First-principles data

Within r²SCAN+rVV10, the (001) face of C1 N2 Nb1 Zr2 (#139) (13.7 Å thick) is found to have a surface formation energy of 1.46 J/m^2.
Within WC, the (100) face of As1 Cu1 Ga2 Te2 (#119) (10.4 Å thick) (remark: doubtful: it includes the strain energy of another functional's geometry) is found to have a surface formation energy of 0.58 J/m^2.